Pb2GaNbO6 (space group Amm2) | DFT-PBE | hole mass (harmonic mean over directions): 0.572 m_e
Ca2SbH (space group P-6m2), under 6 GPa | LAK | hole mass (harmonic mean over directions): 1.031 m_e
ordered Sc0.6In0.4N (space group I4/mmm) | revTPSS (remark: doubtful) | hole mass (harmonic mean over directions): 0.381 m_e
Ga3V3N8 (space group Pm) | DFT-PBEsol | hole mass (harmonic mean over directions): 1.444 m_e
K2CdSiSe4 (space group I-4) | WC | hole mass (harmonic mean over directions): 1.655 m_e
In2GaAlS6 (space group P-6m2), at 1.5 GPa | DFT-r2SCAN (remark: doubtful) | hole mass (harmonic mean over directions): 1.008 m_e
GeO2 (germanium(IV) oxide) (space group C222_1) | DFT-PBE (remark: doubtful) | hole mass (harmonic mean over directions): 4.069 m_e
In5AlP5As (space group P3m1), +2.4% axial strain along [1-100] at fixed cross-section | DFT-PBEsol (remark: doubtful: the gap is so narrow that the bands may be inverted) | hole mass (harmonic mean over directions): 0.108 m_e